| crystal | symmetry | system | functional | remark | mean atomic volume [A^3/atom] |
|---|---|---|---|---|---|
| MgZrF6 | P4/mmm | +0.8% biaxial strain in the (001) plane | r²SCAN | - | 17 |
| Y3Ta2N5O2 | I4/mmm | at 5 GPa | PET-OMAD-S (machine-learned potential) | - | 13 |
| Hf3SiO8 | I-42m, tetragonal | - | PBEsol | - | 10 |
| KLaHf2O6 | Amm2, orthorhombic | started as Amm2 | PBEsol | - | 14 |
| HfZr2O | C2, monoclinic | - | PBEsol | - | 17 |
| RbYbSe2 | R-3m, rhombohedral | - | PBEsol | doubtful: two programs disagree under PBEsol | 30 |
| Ti3AuIn2 | P4/mmm, tetragonal | +1.5% biaxial strain in the (001) plane | r²SCAN | - | 19 |
| Ga2NSb | P3m1, trigonal | at 5 GPa | TPSS | - | 18 |
| RbKGeF6 | P312, trigonal | - | PBEsol+D3(BJ) | - | 18 |
| MnCo2Mg3 | P4/mmm, tetragonal | - | HISS | doubtful: it relaxed to a cell whose proportions differ from the given one's by over 8% | 18 |
| Hf5Fe4Al | P4/mmm, tetragonal | - | r²SCAN | doubtful | 16 |
| V3GeC | Cmcm, orthorhombic | - | PET-OMAD-S (machine-learned potential) | - | 12 |